With PET-OMat-S (machine-learned potential), we obtain for a sheet of BiTaSe4 (+1% uniaxial strain in its plane, at right angles to a shortest lattice vector) a strain energy of 0.561 meV atom⁻¹ and a uniaxial stress (tension positive) of 0.426 N/m. Calculations on tetragonal Al3P2As in I-4m2 with GFN1-xTB (tight binding) yield a K0 of 69 GPa. Calculations on Pd4GeSi in C2/m with PET-OMat-S (machine-learned potential) (remark: doubtful) yield a VRH shear modulus G of 22.51 GPa, a polycrystalline Young's modulus (Hill) of 64.13 GPa, a Poisson's ratio (Voigt–Reuss–Hill average) of 0.424, an aggregate compressional wave velocity VP of 4.375 km/s, a polycrystalline shear wave velocity of 1.586 km/s and a Debye temperature ΘD from the average sound velocity of 211.6 K. Calculations on orthorhombic Ba2SrTi3O9 in Amm2 ((001)-plane biaxial strain: -2.4%) with MACE-MPA-0+D3(BJ) (machine-learned potential) yield a cell volume per atom of 12.3 Å³/atom. With PBE, we obtain for a two-dimensional crystal of Mn2SeTe a net spin moment of 0.70 μB/atom. Calculations on trigonal CdZn5S4Se2 in P3m1 with HSE06@PBE yield a theoretical direct gap Eg,dir of 2.273 eV. With PBEsol, we obtain for trigonal TiSn2SiO8 in P3m1 (under an applied pressure of 3 GPa) an electron band mass of 0.78 m0. With HSEsol, we obtain for trigonal AlCu2GaO4 in P-3m1 a theoretical direct gap Eg,dir of 4.034 eV. Calculations on monoclinic ZrPt3Si4 in Pm ((001)-plane biaxial strain: +3%) with SevenNet-l3i5 (machine-learned potential) yield a strain energy of 10.37 meV atom⁻¹ and a mean biaxial stress (tension positive) of 3.047 GPa. With HSE06, we obtain for chalcopyrite copper aluminium diselenide a theoretical energy band gap of 2.27 eV. Experiment gives CuAlSe2 (I-42d) a band gap of 2.65 eV (chalcopyrite, 110 K). Calculations on tetragonal TlCu4S3 in P4/mmm with PET-OMat-S (machine-learned potential) yield a formation enthalpy of -0.22 eV/atom. Calculations on NiCo2Si3 in P4/mmm with PBEsol yield a cell volume per atom of 10.6 Å³/atom. Calculations on rhombohedral YSc3O6 in R3 (+0.8% uniaxial strain parallel to [0001]) with PBEsol yield a cell volume per atom of 12.6 Å³/atom. With MACE-MPA-0 (machine-learned potential), we obtain for rhombohedral YSc2Ga2N5 in R3m a minimum optical phonon frequency ω_min at the Γ point (imaginary modes negative) of 69.93 cm-1. Calculations on tetrataenite (NiFe) ((001)-plane biaxial strain: -2.4%) with MEAM (force field) yield a strain energy of 15.52 meV atom⁻¹ and a mean biaxial stress (tension positive) of -9.312 GPa. With LDA, we obtain for MnFeNi6 in P4/mmm a net spin moment of 1.17 μB/atom. Calculations on ZrAs in Fm-3m (+0.5% biaxial strain in the (001) plane) with PBE (remark: doubtful) yield a strain energy of 0.763 meV atom⁻¹. Calculations on HfGe2SiO8 in Cmm2 with LDA yield a mh* (harmonic average over directions) of 1.549 m0, a VRH shear modulus G of 137.6 GPa and a polycrystalline Young's modulus (Hill) of 350.2 GPa. Calculations on CaZnO2 in R-3m with rigid-ion Morse (force field) (remark: without LO-TO splitting) yield an ω_max(Γ) of 636 cm-1. With r2SCAN, we obtain for orthorhombic LuSc2N3 in Immm (+2.4% uniaxial strain parallel to [001]) a minimum optical phonon frequency ω_min at the Γ point (imaginary modes negative) of 165.4 cm-1. With GW (G0W0@PBE), we obtain for tetragonal SiZrO4 in I-4m2 a theoretical direct gap Eg,dir of 5.359 eV. Calculations on HfCrN in Cmmm with r2SCAN (remark: doubtful: it includes the strain energy of another functional's geometry) yield a formation enthalpy of -0.87 eV/atom. Calculations on rhombohedral SnZrO3 in R3m ((0001)-plane biaxial strain: +0.5%) with HSE06 yield a theoretical energy band gap of 3.68 eV. With PBE, we obtain for tetragonal hafnium dioxide ((110)-plane biaxial strain: -2%) a minimum optical phonon frequency ω_min at the Γ point (imaginary modes negative) of 86.12 cm-1 and a mean electronic dielectric constant ε∞ of 5.067. In the lab, unstrained HfO2 (phase not stated) shows an electronic permittivity of 4 (refractive index squared). With PBEsol, we obtain for NiHgF3 in Pm-3m (spins alternating (111) planes) a net spin moment of 0.00 μB/atom. With revTPSS, we obtain for CsLuTi2O6 in Amm2 (at 1.5 GPa) (remark: doubtful) an electron band mass of 1.27 m0. Calculations on tetragonal Ba2TiRuO6 in P4/mmm with PBEsol yield a net spin moment of 0.07 μB/atom. Calculations on rhombohedral SrMgO2 in R-3m with SevenNet-l3i5 (machine-learned potential) yield a K0 of 88 GPa. With PBE, we obtain for LuAg2NiO4 in C2/m a density of electronic states g(E) within roughly 0.2 eV on either side of the Fermi level of 0.207 states/eV per atom, a spin polarisation in the vicinity of the Fermi level of 89.42 % and a maximum atom-resolved spin moment of 0.749 μB. Calculations on orthorhombic HfNb2VO8 in Cmmm (+1.6% uniaxial strain parallel to [001]) with r2SCAN (remark: doubtful: the average over energy may be far from the value at the Fermi level itself, and can even change the other way) yield a density of electronic states g(E) within roughly 0.4 eV on either side of the Fermi level of 0.200 states/eV per atom. Calculations on hexagonal NbMoS4 in P-6m2 with r²SCAN+D3(BJ)-ATM yield a D(EF) of 0.430 states/eV per atom. With HSE06@PBE, we obtain for tetragonal LaLuAl2O6 in I-42m a theoretical direct gap Eg,dir of 5.635 eV.